Calculated properties

Si(110) with a monolayer of F (one on each outermost Si atom), etch step (*Si)(*SiF)2SiF + H2O(g) → (*Si)(*SiF)2Si(OH) + HF(g) (H2O replacing F), 1.25 nm² cell by rev-vdW-DF2//r2SCAN+rVV10 (remark: not checked against measurements) -> E$_{ads}$ = E(surface + reactant) − E(surface) − E(reactant) -0.36 eV, reaction energy from separated reactants to separated products 0.18 eV, ΔE$_{rxn}$ from isolated reactants to adsorbed products (before desorption) 0.38 eV